Calculated properties

| Formula | Symmetry | Theory | Calculated VBM–CBM gap [eV] |
|---|---|---|---|
| cubic PbTiO3 | Pm-3m | DFT-HSE06 | 2.78 |